Computed values

According to MACE-MPA-0 (machine-learned potential), La2Ir4Si4ON (P4/mmm) has a lowest optical phonon frequency at Γ (imaginary shown as negative) of 55.24 1/cm.
At the PET-OMat-S (machine-learned potential) level, Cd1 Se7 Zn6 (No. 160) shows a lowest optical phonon frequency at Γ (imaginary shown as negative) of 25.75 1/cm.
According to DFT (LDA), Ag1 Co1 (No. 129) has a lowest optical phonon frequency at Γ (imaginary shown as negative) of 96.49 1/cm.
At the SevenNet-0 (machine-learned potential) level, Mg8 S1 Se7 (No. 156) shows a lowest optical phonon frequency at Γ (imaginary shown as negative) of 26.16 1/cm.
At the DFT-PBEsol level, Mg2 O3 Zn1 (No. 139) (biaxially strained by +1% in the (100) plane, cell otherwise fixed) shows a lowest optical phonon frequency at Γ (imaginary shown as negative) of 155.4 1/cm, an ε∞ (isotropic average) of 3.886 and a long-wavelength refractive index n∞ averaged over polarisation directions of 1.971.
According to PET-OMat-S (machine-learned potential), La1 Mo1 O4 (No. 88) has a lowest optical phonon frequency at Γ (imaginary shown as negative) of -35.47 1/cm.
According to DFT-PBEsol, As4 Rh3 V1 (No. 6) has a lowest optical phonon frequency at Γ (imaginary shown as negative) of 98.39 1/cm.
According to PET-OMat-S (machine-learned potential), C1 Ge1 Y3 (No. 221) has a lowest optical phonon frequency at Γ (imaginary shown as negative) of 88.02 1/cm.
According to DFT-HSE06, Ta4Mo3Ir (Pmmm) has a lowest optical phonon frequency at Γ (imaginary shown as negative) of 87.86 1/cm.
At the PET-OMAD-S (machine-learned potential) level, Au2AlGaSe4 (I-4) shows a lowest optical phonon frequency at Γ (imaginary shown as negative) of -31.44 1/cm.
According to DFT-PBEsol, As1 Ba1 F1 Hg1 (No. 129) has a lowest optical phonon frequency at Γ (imaginary shown as negative) of 43.16 1/cm.
According to SevenNet-0+D3(BJ) (machine-learned potential), C₁₂H₁₂S₄ (No. 14) (pressure: 6 GPa) has a lowest optical phonon frequency at Γ (imaginary shown as negative) of 32.34 1/cm.
At the PET-OMAD-S (machine-learned potential) level, ZrNb4 (C2/m) shows a lowest optical phonon frequency at Γ (imaginary shown as negative) of 75.36 1/cm.
At the DFT-PBEsol level, Ba2 Cl1 K1 O6 (No. 166) shows a lowest optical phonon frequency at Γ (imaginary shown as negative) of 84.95 1/cm, an ε∞ (isotropic average) of 3.919, a threshold energy for strong absorption (10 per micrometer) of 5.100 eV, a reflectance R at λ = 589 nm of 13.02 %, a n at 589 nm of 2.129 and an imaginary refractive index (589 nm) of 0.004.
At the rVV10 level, C40H60N2O6 (P-1) (at 1 GPa) shows a lowest optical phonon frequency at Γ (imaginary shown as negative) of 50.01 1/cm.
At the SevenNet-l3i5 (machine-learned potential) level, Lu6 N2 O3 (No. 12) shows a lowest optical phonon frequency at Γ (imaginary shown as negative) of 85.49 1/cm.
According to DFT (LDA), CO2 (P42/mnm) (at 3 GPa) has a lowest optical phonon frequency at Γ (imaginary shown as negative) of 153.1 1/cm.
At the rVV10 level, C₁₆H₃₀Si₂ (No. 2) (pressure: 1.5 GPa) (remark: doubtful: the cell isn't fully relaxed) shows a lowest optical phonon frequency at Γ (imaginary shown as negative) of 64.78 1/cm.
According to DFT-PBEsol, Cr1 V8 W1 (No. 12) has a lowest optical phonon frequency at Γ (imaginary shown as negative) of 132.5 1/cm.
At the PET-OMat-S (machine-learned potential) level, Co4CuAl3 (P4mm) shows a lowest optical phonon frequency at Γ (imaginary shown as negative) of 111.2 1/cm.
At the DFT-HSE06 level, NiCrSb2 (P63/mmc) (remark: not the ground state) shows a lowest optical phonon frequency at Γ (imaginary shown as negative) of 39.55 1/cm.
According to DFT-PBEsol, Al2 C2 Ta1 (No. 71) has a lowest optical phonon frequency at Γ (imaginary shown as negative) of 124.5 1/cm.
According to DFT-PBEsol, Ba1 Ga1 Ni2 (No. 194) has a lowest optical phonon frequency at Γ (imaginary shown as negative) of 24.20 1/cm.
According to EAM (force field), Co2 Ti1 Zr1 (No. 225) has a lowest optical phonon frequency at Γ (imaginary shown as negative) of 183.4 1/cm.
At the MACE-MPA-0 (machine-learned potential) level, Y4ScSb5 (I4/m) shows a lowest optical phonon frequency at Γ (imaginary shown as negative) of 64.34 1/cm.
According to MACE-MPA-0 (machine-learned potential), As1 Bi1 Sb2 Ti4 (No. 10) has a lowest optical phonon frequency at Γ (imaginary shown as negative) of -56.05 1/cm.
According to PET-OMat-S (machine-learned potential), Ga2 La1 Pt1 (No. 65) has a lowest optical phonon frequency at Γ (imaginary shown as negative) of 36.30 1/cm.
According to Stillinger-Weber (force field), Cd4 S1 Te4 Zn1 (No. 160) has a lowest optical phonon frequency at Γ (imaginary shown as negative) of 31.39 1/cm.
At the optB88-vdW level, Re1 S1 Se1 (No. 160) shows a lowest optical phonon frequency at Γ (imaginary shown as negative) of 161.4 1/cm.
According to SevenNet-0 (machine-learned potential), Al1 Ga3 O14 Si4 (No. 1) has a lowest optical phonon frequency at Γ (imaginary shown as negative) of 115.4 1/cm.
At the SG4 level, Al2 B6 Mg1 (No. 191) shows a lowest optical phonon frequency at Γ (imaginary shown as negative) of 256.3 1/cm.
At the EAM (force field) level, Ag7 Co3 (No. 12) shows a lowest optical phonon frequency at Γ (imaginary shown as negative) of 61.35 1/cm.